Computed values

Within HSE06 on r2SCAN+rVV10 geometries, a slab model of the orthorhombic Pca21 HfO2 (101) surface (free-standing, 8 cation layers) (polar axis ∥ c, 1 O_ads (peroxide)/36 Å² on each face) (remark: not checked against measurements; it may have no barrier to the lower form; only metastable; the k-mesh can miss a band edge) is found to have an ionisation energy (polarization's positive face) of 5.49 eV, an ionisation energy (polarization's negative face) of 7.78 eV, an electron affinity (polarization's positive face) of 2.19 eV, an electron affinity (polarization's negative face) of 4.48 eV and a computed band gap (counting any surface states) of 3.30 eV. a substrate-free Hf0.5Zr0.5O2 film 5 cation layers thick, cut parallel to the (101) plane of the tetragonal P42/nmc crystal (Miller indices referred to a 3.6 × 3.6 × 5.2 Å cell, alternating Hf and Zr planes, under -3% biaxial strain, clean surfaces) was studied in r2SCAN+rVV10 (remark: the same calculation in HSE06 missed its lab check; the k-mesh can miss a band edge), where its ionisation energy (from the bulk band edge, polarization's positive face) equals 7.42 eV and its ionisation energy (from the bulk band edge, polarization's negative face) equals 7.98 eV. Within one-shot HSE06 on r2SCAN+rVV10 orbitals and geometries, a slab model of the orthorhombic Pca21 ZrO2 (011) surface (free-standing, 8 cation layers) (polar axis ∥ c, biaxial strain ε = -3%, 1 × (OH⁻ on the +P face, H⁺ on the −P face) added per 36 Å² surface cell) (remark: not checked against measurements; it may have no barrier to the lower form; sensitive to the arrangement of H; only metastable; the k-mesh can miss a band edge) is found to have an ionisation energy (polarization's positive face) of 7.49 eV, an ionisation energy (polarization's negative face) of 6.47 eV, an electron affinity (polarization's positive face) of 2.68 eV, an electron affinity (polarization's negative face) of 1.65 eV and a computed band gap (counting any surface states) of 4.81 eV. Within r2SCAN+rVV10, an isolated TiO2(101) slab of 4 cation layers cleaved from bulk anatase (I41/amd) (clean surface) (remark: not checked against measurements; the k-mesh can miss a band edge) is found to have an ionisation energy (mean of both faces) of 7.74 eV, an electron affinity (mean of both faces) of 5.00 eV and a computed band gap (counting any surface states) of 2.74 eV. Within one-shot HSE06 on r2SCAN+rVV10 orbitals and geometries, free-standing wz-GaN(11-20) (bulk space group P6_3mc, thickness of 10 cation layers) (+2% equibiaxial strain, adsorbate-free) (remark: this method missed its lab check; the k-mesh can miss a band edge) is found to have an ionisation energy (from the bulk band edge, mean of both faces) of 6.53 eV.